At the LDA (VWN) level, a (001) surface slab of titanium monosilicide (about 10 Å thick, with copper in place of the outermost silicon) shows a net magnetic moment μ of 0.04 μB/atom. At the RPBE level, Ba4AlFeNb2O12 (Amm2, orthorhombic) shows a net magnetic moment μ of 0.25 μB/atom.